Calculated properties

the reaction Ru(PhEt)(chd)* → Ru(PhEt)* + chd* on Ru(10-15) (PhEt: ethylbenzene, chd: 1,3-cyclohexadiene) was studied in optB88-vdW//rev-vdW-DF2 (remark: this method puts whole depositions too far uphill; a bond is so stretched that an adsorbate may be little more than its pieces), where its ΔrE for separately adsorbed species equals -0.84 eV.
aqueous [Hf(CH3O3S)(OH)3(H2O)2] (distorted octahedral, singlet, ligand bound by 1 sulfuryl O; ligand, in any protonation state: methanesulfonate) was studied in B3LYP-D4/C-PCM with no outer waters, where its highest harmonic vibrational frequency equals 3845 cm-1.
the gas-phase dissociative electron attachment e⁻ + B(SiH3)3 → B(SiH3)2⁻ + SiH3 was studied in CCSD(T)//ωB97X-D3(BJ) (remark: not checked against measurements), where its thermochemical threshold at 0 K equals 1.86 eV.
Within DD-RSH-CAM, Al on Y's site in cubic Y2O3 [Ia-3] (on the 8a site with 6 O neighbours at a mean 2.28 Å) (remark: this charge state isn't settled) is found to have a nearest-neighbour distance dNN of Al (neighbour: O), charge 0 of 2.04 Å, an Al displacement from the ideal lattice site, charge state 0 of 0.01 Å, a nearest-neighbour distance dNN of Al (neighbour: O), charge -1 of 1.94 Å, an Al displacement from the ideal lattice site, charge state -1 of 0.03 Å, a nearest-neighbour distance dNN of Al (neighbour: O), charge -2 of 1.82 Å and an Al displacement from the ideal lattice site, charge state -2 of 1.28 Å.
The (As_Si–S_Si) defect complex in diamond cubic silicon (charge +1, atom: S with 3 Si at 2.27 to 2.28 Å, part of the defect) was studied in r2SCAN ΔSCF (remark: such values missed their lab check, which had only other elements; one k-point can split like atoms by about 0.3 eV; less sure, as charge may have moved towards the hole), where its S 2p binding energy minus that of sulfur substituting for silicon in charge state 0 equals 0.21 eV and its final-state screening term in ΔEB(S 2p) relative to S_Si(q = 0) equals 0.39 eV.
Within PBE0-D3(BJ), gaseous Nb(NtBu)(OtBu)3 is found to have a permanent dipole moment of 1.40 D, a highest occupied molecular orbital eigenvalue, ε_HOMO of -6.91 eV, a computed ΔE_HOMO-LUMO of 6.62 eV, a ZPVE of 1323.0 kJ/mol, an entropy at 298 K and standard pressure of 754 J/(mol K) and a harmonic ν̃ of the most intense IR band of 1023 cm-1.
Within DFT-PBEsol, Hf0.5Zr0.5O2:In (Pca2₁, 12.5% cation-site substitution, 3.12% of O sites vacant for charge balance) (stress-free, one quasi-random Hf14Zr14In4O62 cell, single domain, axis 1 the long one and 3 along the polarization as counted from fluorite) (remark: not checked against measurements; functionals disagree widely) is found to have a piezo coefficient d33 of -0.4 pm/V and an effective piezoelectric coefficient d33,f of a clamped film along c of -1.50 pm/V.
Within PBE0-D3(BJ)//ωB97X-D3(BJ), the gas-phase dissociative ionization e⁻ + SiEt(NMe2)2 → SiEt(NMe2) + NMe2⁺ + 2 e⁻ (remark: not checked against measurements; a ground state's spin is unsure; the ion is taken intact, though it has a lower isomer) is found to have a thermochemical threshold at 0 K of 10.98 eV.
SiF4 adsorbed on chlorinated rutile TiO2(110), with 2.6 terminal Cl and 2.6 bridging Cl per nm² (coverage 0.87 per nm², reacted: split into SiF3 (on O) and F (on Ti), 1 Si-F bond opened) was studied in RPBE-D3//r2SCAN+rVV10 (remark: not checked against measurements; depends on the slab's thickness; other products may be lower), where its reactive adsorption energy from the gas (negative if exothermic) equals -0.35 eV.
An In atom (bonded to 5 O; 3.85 Å from the defect) at an O vacancy holding one H (charge +1; as H on metal; the missing O was bonded to 1 Ga and 2 Zn; nearest metals Ga at 1.6 Å, Zn at 2.0 Å, Zn at 2.1 Å, Zn at 3.4 Å and Ga at 3.6 Å) in amorphous InGaZnO4 of low density (5.24 g/cm³) was studied in LAK on r2SCAN geometries (remark: such values missed their lab check, which had only other elements; a learned potential made the glass), where its ¹¹⁵In nuclear quadrupole coupling constant (C_Q) equals 197 MHz.
an extra Mo atom in amorphous Nb2O5 (charge +1, mean over cells' lowest sites) was studied in DFT (r2SCAN) (remark: a learned potential made the glass), where its QTAIM charge of Mo equals 1.77 e and its spin moment of the whole cell (N↑ − N↓) equals 1 Bohr magnetons.
Within r2SCAN-D4/SMD//B3LYP-D4, the Si-O bond-breaking step in the wet etch of Si(CH3)3-OSiH3 (low-k organosilicate glass cluster model) by aqueous HF with H3PO4 (3 further explicit waters, etchant at 1 mol/L, its parts already together, direct path with no adduct) (remark: this method missed its lab check) is found to have a Gibbs free energy barrier at 25 °C (largest rise from the reactants or any preceding minimum) of 93.8 kJ/mol and a common logarithm of the transition-state theory (TST) rate per bond per second with 1 molar pre-associated etchant at 25 °C of -3.6.
Within DFT (r2SCAN), an O atom (bonded to 1 In and 2 Ga; 3.80 Å from the defect) at interstitial H (charge +1; as a hydroxyl; nearest metals Ga at 2.4 Å, In at 2.6 Å, In at 2.9 Å, In at 2.9 Å and In at 3.1 Å) in a-InGaZnO (In:Ga:Zn = 3:2:1) (remark: such values missed their lab check; a learned potential made the glass; includes a lasting rearrangement of the glass; the sign means little, as η is near 1) is found to have a ¹⁷O quadrupolar coupling constant C_Q of 5.80 MHz and an EFG asymmetry parameter η of 0.92.
Within r2SCAN+rVV10, an antipolar o-Hf0.5Zr0.5O2 (100) film (Pbca, freestanding, 6 cation layers thick) (indexed on a 10.0 × 5.2 × 5.1 Å cell, Hf and Zr in alternate planes, at +3% biaxial strain, bare) (remark: not checked against measurements) is found to have a surface energy per unit area (mean of both faces, relative to the equally strained crystal) of 2.03 J/m^2, a total energy minus that of the strain-free bulk P21/c structure of 692.2 meV per cation, a relative energy of the identically strained bulk counterpart (unstrained monoclinic P21/c bulk taken as zero) of 98.7 meV per cation and an absolute vacuum-level difference between the two surfaces of 0.00 eV.
Within DFT (r2SCAN), an O atom (bonded to 1 In, 1 Ga and 2 Zn; to 1 Ga and 2 Zn without the defect; 3.72 Å from the defect) at interstitial H (charge +1; as a hydroxyl; nearest metals Zn at 2.3 Å, Zn at 2.6 Å, Zn at 2.6 Å, In at 2.7 Å and In at 2.8 Å) in a-InGaZnO (In:Ga:Zn = 1:1:2) (remark: not checked against measurements; a learned potential made the glass; without the cell's charged background, about 0.2 eV higher per unit of positive charge; with the core hole its sign may differ) is found to have an initial-state O 1s core-level binding energy shift relative to the O average in the defect-free film of 0.38 eV and an initial-state O 1s core-level binding energy shift relative to the same atom in the defect-free structure of 0.40 eV.
Within LC-ωPBE-D3(BJ)/SMD//B3LYP-D4, the Ga–P bond-breaking step in the wet etching of GaP (modeled by the Ga(OH)2(H2O)-PH2 cluster) by CH3COOH(aq) (3 further explicit waters, etchant at 1 mol/L, a path on which the metal first binds the new group) (remark: this method missed its lab check; includes the metal's uptake of water; the metal may hold too few waters) is found to have a complexation free energy at 25 °C (reactant complex minus separated reactants) of -11.6 kJ/mol, a ΔG of TS1 for Ga-O bond formation at 25 °C with respect to the separate reactants of 28.0 kJ/mol, a Gibbs free energy of the first intermediate (bond intact, new non-water ligand on the metal) relative to the separated reactants at 25 °C of -21.2 kJ/mol, a free energy of the hydrogen-transfer transition state TS2 with respect to the isolated reactants at 25 °C of 36.9 kJ/mol, a free energy of intermediate 2, with the bond unbroken and a new non-aqua ligand on the metal centre, relative to the isolated reactants at 25 °C of -10.0 kJ/mol and a free energy of the product complex with respect to the isolated reactants at 25 °C of -22.2 kJ/mol.
The V_Si–F complex in trimolybdenum silicide (Mo3Si) [Pm-3n] (F next to 5 Mo) was studied in DFT (r2SCAN), where its d_min(F-Mo) equals 2.17 Å and its off-center displacement of F from the vacancy at the nearest ideal Si site equals 0.83 Å.
Within HSE06 (partly with r2SCAN force constants) + T-matrix and Boltzmann transport, the Mg_Sn defect in rutile stannic oxide (charge -2, no free-carrier scattering, averaged over directions) (remark: the same calculation in r2SCAN missed its lab check on dopants that give free carriers; the defect's scattering is probably a little low) is found to have a lattice thermal conductivity at 300 K for a defect concentration of 1 × 10¹⁷ cm⁻³ of 47.7 W m⁻¹ K⁻¹, a phononic thermal conductivity at 300 K with 1 × 10¹⁸ defects per cubic centimeter of 47.6 W m⁻¹ K⁻¹, a phonon contribution to the thermal conductivity at 300 K with 1 × 10¹⁹ defects per cm³ of 46.3 W m⁻¹ K⁻¹, a kph (300 K, defect conc. 1e20 cm⁻³) of 38.1 W m⁻¹ K⁻¹ and a κph (T = 300 K, n_def = 1 × 10²¹ cm⁻³) of 19.4 W m⁻¹ K⁻¹.
the gas-phase dissociative ionization e⁻ + C6H5F → Ph⁺ + F + 2 e⁻ (parent molecule: fluorobenzene) was studied in B2GP-PLYP-D3(BJ)//ωB97X-D3(BJ) (remark: this method's mean absolute error is over its lab check's limit), where its thermochemical threshold at 0 K equals 13.57 eV.
Within ωB97M-V without VV10//ωB97X-D3(BJ), gaseous PH2(iPr) (name: isopropylphosphine) (remark: not checked against measurements) is found to have a static isotropic electronic polarizability α_iso of 10.0 Å^3.
wurtzite GaN with La on 8.33% of the cation sites ((0001) film at +3% biaxial strain, one quasi-random Ga44La4N48 cell, single domain) was studied in DFT (r2SCAN) (remark: not checked against measurements), where its 33 component of the piezoelectric stress tensor e equals 1.22 C m⁻², its 31 component of the piezoelectric stress tensor e equals -0.16 C m⁻², its 15 component of the piezoelectric stress tensor e equals -0.15 C m⁻² and its effective thin-film piezoelectric coefficient e31,f equals -0.52 C m⁻².
The reaction H(g) + CH3* → CH2* + H2(g) (abstraction by a radical) at a surface Si atom at a step's edge on otherwise hydrogen-covered (000-1) face of 4H-SiC with bilayer steps (a neighbouring Si bears H, 2.62 nm² cell) was studied in r2SCAN+rVV10, where its change in activation energy on including ZPE, with the adsorbed state as the initial state equals -0.08 eV, its ΔE_ZPE of the TS with respect to the separated reactants equals -0.06 eV, its ZPE correction to the adsorption energy of the unreacted adsorbed state equals 0.03 eV and its zero-point correction to ΔE_rxn, from the separated reactants to the separated products equals -0.09 eV.
Within rev-vdW-DF2//r2SCAN+rVV10, the reaction HF(g) → F(surface) + 1/2 H2(g) on initially bare diamond(100), with symmetric dimers (2×1), after adsorbing 4.0 F per nm² (1.01 nm² cell) (remark: r2SCAN+rVV10 missed its lab check on metals; r2SCAN+rVV10's magnetism here may be an artefact) is found to have a mean ΔE_rxn from zero up to this coverage of -1.06 eV.
the aqueous cleavage of the Si-O bond of Si(CH3)3-OSi(OH)3 (a cluster model of a silylated oxide or low-k film) by two HF (3 further explicit waters, etchant at 1 mol/L, its parts already together, direct path with no adduct) was studied in PBE0-D3(BJ)/SMD//B3LYP-D4 (remark: this method missed its lab check), where its Gibbs free energy barrier at 25 °C (largest rise from the reactants or any preceding minimum) equals 96.7 kJ/mol and its common logarithm of the transition-state theory (TST) rate per bond per second with 1 molar pre-associated etchant at 25 °C equals -4.2.
the gas-phase silylation Ti(N(CH3)2)3Cp + Si2H6 → Ti(N(CH3)2)2(SiH3)Cp + SiH3N(CH3)2 was studied in ωB97X-D3(BJ), where its ΔSr(T = 298 K, P = 1 bar) equals 16.5 J/(mol K) and its ΔZPE_rxn equals 4.4 kJ/mol.
Within LAK on r2SCAN geometries, a Zn atom (with a share of the trapped electrons; neighbours O at 1.95, 2.03 and 2.06 Å; nearest metal Ga at 2.42 Å; 1.85 Å from the defect) at an O vacancy (charge 0; the missing O was bonded to 1 In, 1 Ga and 2 Zn; nearest metals Ga at 1.8 Å, Zn at 1.9 Å, Zn at 2.4 Å, In at 2.5 Å and In at 3.4 Å) in a-InGaZnO (In:Ga:Zn = 3:1:2) (remark: such values missed their lab check; a learned potential made the glass) is found to have an electric quadrupole interaction constant C_Q(⁶⁷Zn) of 8.9 MHz and an EFG asymmetry parameter η of 0.85.
An H atom (neighbours In at 1.83 Å (which has 4 O), In at 2.12 Å (5 O); nearest O at 2.71 and 2.72 Å) at an O vacancy holding two H (charge +1; as two H on metals; the missing O was bonded to 2 In and 1 Zn; nearest metals Zn at 1.8 Å, In at 2.1 Å, In at 2.2 Å, In at 3.2 Å and In at 3.4 Å) in amorphous oxide of In and Zn in the atomic ratio 1:1 was studied in LAK on r2SCAN geometries (remark: a learned potential made the glass; the structure isn't a minimum in HSE06; this form is never the stable one in HSE06), where its Fermi contact term of the ¹H hyperfine interaction equals 91 MHz, its principal ¹H hyperfine coupling constant of least magnitude equals 89.0 MHz, its principal hyperfine parameter Aii of ¹H (second largest in magnitude) equals 90.0 MHz and its largest-magnitude principal value of the ¹H hyperfine tensor equals 93.0 MHz.
The Ru_Nb defect in niobium metal (Nb) [Im-3m] was studied in PBEsol on r2SCAN geometries (remark: not checked against measurements), where its Ru defect formation energy (reference: elemental bulk Ru) equals -0.97 eV.
Within rev-vdW-DF2, Mo(C6H6)(CO)3* dissociation into Mo(C6H6)(CO)2* and CO* on Mo(110) (remark: this method missed its lab check; it probably has a faster way to split) is found to have a reaction barrier measured from the adsorbed reactant of 0.48 eV and a saddle-point energy with respect to the gaseous reactant of -4.84 eV.
an isolated slab with 8 metal-atom layers built from bulk ferroelectric Pca21 ZrO2 in the (011) orientation (polar axis c, with 3 NH3 taken up on each face per 38 Å² cell) was studied in r2SCAN+rVV10 (remark: not checked against measurements; it may have no barrier to the lower form; only metastable), where its d_1,2 (cation layers numbered from the P+ surface) equals 1.520 Å, its d_2,3 (cation layers numbered from the P+ surface) equals 1.947 Å, its d_3,4 (cation layers numbered from the P+ surface) equals 1.753 Å, its d_4,5 (cation layers numbered from the P+ surface) equals 1.856 Å, its d_5,6 (cation layers numbered from the P+ surface) equals 1.755 Å and its d_6,7 (cation layers numbered from the P+ surface) equals 1.850 Å.
Within r2SCAN+rVV10 + SOC, Bi_ad on free-standing ML h-BN (remark: the conduction band edge is a weakly bound state; such values missed their lab check) is found to have a trap depth Ec − Et (0/−) of 0.66 eV.
ordinary Al–O bond in the vicinity of the interface of amorphous Al2O3 on amorphous In3GaZn2O8 (0.0 Å into the amorphous Al2O3 from interface 1, total charge 0, reaction: among the atoms of Al-O + H2, a step that breaks In-O, In-O, Zn-O, O-Al, O-Al, Al-O and H-H and forms Ga-H, Ga-O, In-H, Zn-O, Zn-O, O-Al, O-H and Al-O) was studied in DFT (r2SCAN) (remark: one path at one site in one model; a more direct path may be much lower; may include a change elsewhere in the stack; only H's modes are counted, with one too many at the saddle; not checked against measurements), where its ΔZPE of the forward barrier for H equals 0.072 eV, its change in forward barrier height due to zero-point energy, deuterated equals 0.051 eV, its zero-point energy correction to the reverse barrier for hydrogen equals 0.007 eV, its zero-point energy correction to the reverse barrier for deuterium equals 0.005 eV, its ZPE(final state) − ZPE(initial state), H isotope equals 0.065 eV and its zero-point energy correction to the reaction energy, with deuterium equals 0.046 eV.